Computed values

crystal	space group	case	experiment	functional	remark	result
AlMg2Pd5	Pbam	-	-	r2SCAN+SOC	doubtful: it includes the strain energy of another functional's geometry	E_f -0.76 eV atom⁻¹
GaS	Cmcm	-	GaS (β): band gap 2.5 eV (indirect)	HSE06+D3(BJ)	-	computed VBM–CBM gap 2.31 eV
IrCo2AgAl4	R-3m	(11-20) surface, 8.4 Å film	-	r2SCAN meta-GGA	-	mean density of states in a window of roughly ±0.2 eV centred on E_F 0.481 states/eV per atom
InSbTe3	Pnma	two-dimensional crystal, 1 layer thick	-	rVV10	-	energy of cleavage 0.40 J/m²